Compound; Space group; System; Functional; Remark; Calculated Eg [eV]
C34H44; P-1; -; r2SCAN+rVV10; doubtful: the cell isn't fully relaxed; 1.6
Pb4Fe3O8Cl; P4/mmm; at a pressure of 3 GPa; AM05; -; 0.0